Computed values

crystal; case; method; remark; result
O-covered hcp Ru(0001), 7.9 O atoms nm⁻², random deposition followed by annealing; mean of 2 samples, 101 Å² surface cell; r²SCAN + Boltzmann transport; this method missed its lab check; "diffuseness 1 - p of electron scattering (share of drift momentum lost, 0 if specular) 0.791; added resistivity times thickness per surface of a thick film 5.66 μΩ cm nm"
fcc Ir(111) with one surface Ir vacancy per cell; 102 Å² surface cell; PBEsol+SOC + Boltzmann transport; the same calculation in r2SCAN missed its lab check; "diffuseness 1 - p of electron scattering (share of drift momentum lost, 0 if specular) 0.699; added resistivity times thickness per surface of a thick film 4.36 μΩ cm nm; diffuse-scattering cross-section per defect 20.9 Å²; rise in resistivity times thickness over the clean surface's, scaled to one defect per nm² 1.30 μΩ cm nm"
Pd/Si-terminated Fe2P-type Pd2Si(0001) with one adsorbed C atom per cell; cut with its top layer 1.75 Å above the next (Pd/Si) layer, termination variant 1, 145 Å² surface cell; PBEsol + Boltzmann transport; the same calculation in r2SCAN missed its lab check on pure metals; "diffuseness 1 - p of electron scattering (share of drift momentum lost, 0 if specular) 0.638; added resistivity times thickness per surface of a thick film 33.06 μΩ cm nm; diffuse-scattering cross-section per defect 83.7 Å²; rise in resistivity times thickness over the clean surface's, scaled to one defect per nm² 43.35 μΩ cm nm"
MnP-type PtSi(010) roughened by a half-monolayer strip of its own atoms between two straight steps; steps about 11.9 Å apart, 134 Å² surface cell; r²SCAN + Boltzmann transport; this method missed its lab check on pure metals; "diffuseness 1 - p of electron scattering (share of drift momentum lost, 0 if specular) 0.675; added resistivity times thickness per surface of a thick film (averaged over current directions) 19.66 μΩ cm nm; added resistivity times thickness per surface of a thick film (current along [100], parallel to the steps) 15.76 μΩ cm nm; added resistivity times thickness per surface of a thick film (current along [001], across the steps) 23.62 μΩ cm nm"
clean, step-free B20 PtAl(110) surface terminated by Al; cut with its top layer 0.65 Å above the next (Al/Pt) layer, primitive surface cell; PBEsol + Boltzmann transport; "the same calculation in r2SCAN missed its lab check on pure metals; leaves out conduction by topological surface states"; "diffuseness 1 - p of electron scattering (share of drift momentum lost, 0 if specular) 0.333; added resistivity times thickness per surface of a thick film (averaged over current directions) 21.69 μΩ cm nm; added resistivity times thickness per surface of a thick film (current along [001]) 17.57 μΩ cm nm; added resistivity times thickness per surface of a thick film (current along [1-10]) 25.80 μΩ cm nm; diffuseness 1 - p of electron scattering (share of drift momentum lost, 0 if specular) (before relaxation) 0.334; added resistivity times thickness per surface of a thick film (if it were fully diffuse) 65.08 μΩ cm nm"
Os2Al3-type Os2Al3(110) with a flat, clean surface; primitive surface cell; PBEsol + Boltzmann transport; the same calculation in r2SCAN missed its lab check on pure metals; "diffuseness 1 - p of electron scattering (share of drift momentum lost, 0 if specular) 0.355; added resistivity times thickness per surface of a thick film (averaged over current directions) 19.60 μΩ cm nm; added resistivity times thickness per surface of a thick film (current along [1-10]) 13.72 μΩ cm nm; added resistivity times thickness per surface of a thick film (current along [001]) 25.46 μΩ cm nm; diffuseness 1 - p of electron scattering (share of drift momentum lost, 0 if specular) (before relaxation) 0.316; added resistivity times thickness per surface of a thick film (if it were fully diffuse) 55.19 μΩ cm nm"
fluorite AuAl2(110) with one adsorbed F atom per cell; 153 Å² surface cell; r²SCAN + Boltzmann transport; "this method missed its lab check on pure metals; the bare face reconstructs in this cell"; "diffuseness 1 - p of electron scattering (share of drift momentum lost, 0 if specular) 0.398; added resistivity times thickness per surface of a thick film (averaged over current directions) 7.06 μΩ cm nm; added resistivity times thickness per surface of a thick film (current along [1-10]) 5.40 μΩ cm nm; added resistivity times thickness per surface of a thick film (current along [001]) 8.68 μΩ cm nm; diffuse-scattering cross-section per defect 17.4 Å²; rise in resistivity times thickness over the clean surface's, scaled to one defect per nm² 3.09 μΩ cm nm"
clean, step-free P6322 Al5W(0001) surface terminated by Al; primitive surface cell; PBEsol + Boltzmann transport; the same calculation in r2SCAN missed its lab check on pure metals; "diffuseness 1 - p of electron scattering (share of drift momentum lost, 0 if specular) 0.007; added resistivity times thickness per surface of a thick film 0.28 μΩ cm nm; diffuseness 1 - p of electron scattering (share of drift momentum lost, 0 if specular) (before relaxation) 0.016; added resistivity times thickness per surface of a thick film (if it were fully diffuse) 42.06 μΩ cm nm"
clean, flat face-centered cubic Rh(111) surface; primitive surface cell; LAK + Boltzmann transport; the same calculation in r2SCAN missed its lab check; "diffuseness 1 - p of electron scattering (share of drift momentum lost, 0 if specular) 0.660; added resistivity times thickness per surface of a thick film 3.42 μΩ cm nm; diffuseness 1 - p of electron scattering (share of drift momentum lost, 0 if specular) (before relaxation) 0.659; added resistivity times thickness per surface of a thick film (if it were fully diffuse) 5.18 μΩ cm nm"
O-covered NiAl(110) (CsCl structure type), 7.5 O atoms nm⁻², random deposition followed by annealing; mean of 2 samples, 93 Å² surface cell; PBEsol + Boltzmann transport; the same calculation in r2SCAN missed its lab check on pure metals; "diffuseness 1 - p of electron scattering (share of drift momentum lost, 0 if specular) 0.879; added resistivity times thickness per surface of a thick film (averaged over current directions) 12.10 μΩ cm nm; added resistivity times thickness per surface of a thick film (current along [001]) 8.41 μΩ cm nm; added resistivity times thickness per surface of a thick film (current along [1-10]) 15.82 μΩ cm nm"
C54 TiSi2(001) under a thin melt-quenched SiOCH layer; layer of 53 atoms per nm², mean of 2 samples, 157 Å² surface cell, with a the shortest axis and c the longest; LAK + Boltzmann transport; "the same calculation in r2SCAN missed its lab check on pure metals; a learned potential made the layer; the bare face reconstructs in this cell"; "diffuseness 1 - p of electron scattering (share of drift momentum lost, 0 if specular) 0.788; added resistivity times thickness per surface of a thick film (averaged over current directions) 12.90 μΩ cm nm; added resistivity times thickness per surface of a thick film (current along [100]) 14.12 μΩ cm nm; added resistivity times thickness per surface of a thick film (current along [010]) 11.66 μΩ cm nm"
MnP-type RhSi(010) with one adsorbed C atom per cell; 142 Å² surface cell; LAK + Boltzmann transport; the same calculation in r2SCAN missed its lab check on pure metals; "diffuseness 1 - p of electron scattering (share of drift momentum lost, 0 if specular) 0.832; added resistivity times thickness per surface of a thick film (averaged over current directions) 168.77 μΩ cm nm; added resistivity times thickness per surface of a thick film (current along [100]) 285.38 μΩ cm nm; added resistivity times thickness per surface of a thick film (current along [001]) 52.30 μΩ cm nm; diffuse-scattering cross-section per defect 19.0 Å²; rise in resistivity times thickness over the clean surface's, scaled to one defect per nm² 38.52 μΩ cm nm"